Simulation summary

With r2SCAN+rVV10, we obtain for RuO4 adsorbed on a full inhibitor layer of (dimethylamino)trimethylsilane (bound by SiMe3(NMe2) → SiC5H14N* + ½ H2; 1.9 per nm²), less one molecule per cell, on bare Ru(0001) surface (1.57 nm² cell) (remark: not checked against measurements) a molecular adsorption energy (negative if bound) of -4.32 eV.

Calculations on iodoethane adsorbed on a-SiO2 slab with 4.1 surface OH per nm² (1.45 nm² cell) with ωB97M-V//r2SCAN+rVV10 (remark: not checked against measurements; one patch of a glass that a learned potential made; the slab has a lower form) yield a molecular adsorption energy (negative if bound) of -0.76 eV.

Calculations on HfI4 adsorbed on a full inhibitor layer of 3-hexyne (bound by hexyne → C6H9* + ½ H2; 3.4 per nm²), less one molecule per cell, on bare W(110) (1.48 nm² cell) with rev-vdW-DF2//r2SCAN+rVV10 (remark: not checked against measurements) yield a molecular adsorption energy (negative if bound) of -0.74 eV.

With optB88-vdW//r2SCAN+rVV10, we obtain for HfCl4 adsorbed on a full inhibitor layer of aniline (bound by aniline + OH* → C6H6N* + H2O; 4.5 per nm²), less one molecule per cell, on a-Al2O3 slab with 7.2 surface OH per nm² (1.11 nm² cell) (remark: not checked against measurements; one patch of a glass that a learned potential made; the slab has a lower form) a molecular adsorption energy (negative if bound) of -1.36 eV.

With rev-vdW-DF2//r2SCAN+rVV10, we obtain for (1-ethyl-1,4-cyclohexadiene)(ethylbenzene)ruthenium adsorbed on a full inhibitor layer of butanal (bound by butanal → C4H8O*; 0.9 per nm²) on NH2/NH-terminated amorphous Si3N4 (4.3 NH2/nm², 4.3 NH/nm²) (1.16 nm² cell) (remark: not checked against measurements; one patch of a glass that a learned potential made; the slab has a lower form) a molecular adsorption energy (negative if bound) of -0.94 eV.

Calculations on tricarbonyl(trimethylenemethane)ruthenium adsorbed on a full inhibitor layer of acetylacetone (enol) (bound by Hacac + OH* → C5H7O2* + H2O; 2.8 per nm²), less one molecule per cell, on Cu native-oxide surrogate, Cu2O(100) with 5.6 bridging OH per square nanometer (1.43 nm² cell) with optB88-vdW//r2SCAN+rVV10 (remark: not checked against measurements) yield a molecular adsorption energy (negative if bound) of -0.80 eV.

Calculations on pentanenitrile adsorbed on a-HfO2 slab with 6.7 surface OH per nm² (1.19 nm² cell) with optB88-vdW//r2SCAN+rVV10 (remark: not checked against measurements; one patch of a glass that a learned potential made) yield a molecular adsorption energy (negative if bound) of -1.19 eV.

With optB88-vdW//r2SCAN+rVV10, we obtain for bis(ethylcyclopentadienyl)ruthenium adsorbed on a full inhibitor layer of thiophene (bound by thiophene → C4H3S* + ½ H2; 3.9 per nm²), less one molecule per cell, on pristine (100) surface of TiN (1.78 nm² cell) (remark: not checked against measurements) a molecular adsorption energy (negative if bound) of -1.34 eV.